crystal & symmetry & method & remark & result \\
\hline
NiCuBi & P4/nmm & DFT-r2SCAN & - & spectral width of the hyperbolic regime 0.00 eV; average imaginary part of the interband relative permittivity (800–2500 nm) 32 \\
AcHgH$_2$F$_8$ & P-1 & DFT-r2SCAN & - & V/N 13 Å3/atom \\
Ca$_8$RuAg$_2$ & Cm & DFT-r2SCAN & - & (ρλ)_max (worst transport axis) 36.6 ×10⁻¹⁶ Ω m² \\
V$_4$MoMn & P-3m1 & DFT-r2SCAN & - & enthalpy of formation -0.1 eV/atom \\
LaNiAl$_3$ & I4mm & DFT-r2SCAN & - & σ$_{abs}$/V for a small spherical nanoparticle in water at λ = 400–700 nm 15 μm²/μm³; σ$_{abs}$/V for a small spherical nanoparticle in water at λ = 700–1350 nm 6.3 μm²/μm³ \\
K2Mg2InCl7 & I4/mmm & r²SCAN+rVV10 & - & shortest Mg–Cl distance 2.45 Å; shortest K–Cl distance 3.06 Å; shortest In–Cl distance 3.47 Å \\
γ-CuMoO$_4$ & - & DFT-r2SCAN & - & mean Cu Bader volume 9.3 Å3; mean Mo Bader volume 9.5 Å3; mean O Bader volume 14.2 Å3 \\
Y$_7$Ni$_2$S$_2$ & Imm2 & DFT-r2SCAN & metallic, and in good metals electrons carry most of the heat & B/G ratio 1.82; speed of sound (longitudinal) 4.57 km/s; transverse speed of sound 2.57 km/s; average sound velocity 2.86 km/s; Debye temperature 296 K; lower limit of lattice thermal conductivity 0.65 W/mK \\
C$_{10}$H$_8$Br$_2$Fe & P2$_1$ & r²SCAN+rVV10 & - & hole effective mass at 5° from [10−1] 34 m0; hole effective mass along the b axis 47 m0 \\
LaRhCu$_4$ & Cmmm & DFT-r2SCAN & - & Bader partial charge averaged over La sites 1.53 e; Bader partial charge averaged over Rh sites -0.77 e; Bader partial charge averaged over Cu sites -0.19 e \\
Rb$_7$Cu$_3$O$_8$ & P1 & DFT-r2SCAN & - & enthalpy of formation -1.2 eV/atom \\
RbKSnSe$_3$ & P-1 & r²SCAN+rVV10 shifted to the HSE06 gap & - & calculated offset of the absorption onset above the band gap 0.05 eV; E$_{onset}$ (direct absorption, α = 10/μm) 3.05 eV; coefficient of direct absorption for 589 nm light 0.00 per μm; maximum theoretical PV efficiency for a 0.5-micrometer-thick absorber (direct absorption only) 8.8 % \\